Formula, Space group, Method, Volume [Å³/atom]
Sn16RhSr32, I4mm, r2SCAN, 42.1
CdK2GeO4, Pc, HSE06, 17.5